Calculated properties

| Formula | System | Functional | Remark | Result |
|---|---|---|---|---|
| α-quartz SiO$_2$ | ($\mathrm{Ga_{Si}}$–$\mathrm{Li_{i}}$) defect complex, charge -1, spin 1/2, about C1 symmetry, nucleus: Ga with 4 O at 1.85 to 2.11 Å, part of the defect and with the most spin | HSE06 | this charge is never the stable one; the isotropic part lacks core polarization | isotropic ⁶⁹Ga hyperfine coupling a 4190 MHz; axial ⁶⁹Ga hyperfine coupling b (A∥ = a + 2b) 57.5 MHz |
| antipolar Pbca HfO$_2$ (001) slab in vacuum (6 cation layers) | indices for (a, b, c) = (10.0, 5.2, 5.0) Å, 5 H$_2$O(ads) per 52 Å² on each side | r2SCAN+rVV10 | this method missed its lab check; the bare film is only metastable | energy change from the bare film (per H2O taken up, negative if favorable) -1.554 eV |